r2SCAN+rVV10 predicts that trigonal MgCuGaSn3As6 (space group P3m1) has an E_f of -0.08 eV atom⁻¹. r2SCAN gives orthorhombic Hf6Sb2N (space group P21212) an E_f of -0.67 eV atom⁻¹.